Simulation summary

| Crystal | Space group | System | measured | Functional | Energy of formation [eV/atom] |
|---|---|---|---|---|---|
| CuBiS2 | #156 | - | CuBiS2 (Pnma): formation enthalpy -138.2 kJ/mol (298 K, EMF) | r2SCAN meta-GGA | -0.34 |
| SnZrBa2O6 | #225 | ISPIN = 1 | - | r2SCAN meta-GGA | -3.06 |
| Ge3Sb4O12 | #146 | - | - | DFT (PBE) | -1.39 |
| PaAgF6 | #84 | - | - | r2SCAN meta-GGA | -3.37 |
| FeLaPbBaO6 | #1 | - | - | HSE06 hybrid DFT | -2.15 |
| BeMgF4 | #82 | - | - | r2SCAN+rVV10 | -3.56 |
| LiRuGe | Pnma | - | - | r2SCAN meta-GGA | -0.31 |
| MoReCl7 | P1 | - | - | r2SCAN+U | -0.96 |
| Al2Ce | #227 | - | formation enthalpy -175.73 kJ/mol (298 K) | DFT (PBE) | -0.46 |
| BiLuRa2O6 | #225 | - | - | r2SCAN meta-GGA | -2.62 |
| Bi2Pt3S2 | #199 | - | - | DFT (PBE) | -0.34 |
| Ni2NaAs2 | #139 | - | - | r2SCAN+rVV10 | -0.39 |
| V4Ag2O11 | #8 | - | - | r2SCAN meta-GGA | -2.08 |
| LuNiP | P63/mmc | - | - | r2SCAN meta-GGA | -1.29 |
| Pt2B | #7 | ISPIN = 1 | - | r2SCAN meta-GGA | -0.26 |
| Cu3NiS4 | I-42m | - | - | r2SCAN meta-GGA | -0.32 |